crystal & symmetry & functional & result \\
\hline
MgIn2Ge3Te2 & C2 & DFT-r2SCAN & bulk modulus B 42 GPa \\
In3AsP2 & Cc & DFT-HSE06 & theoretical direct gap Eg^dir 1.00 eV; theoretical band gap including spin-orbit coupling 0.94 eV \\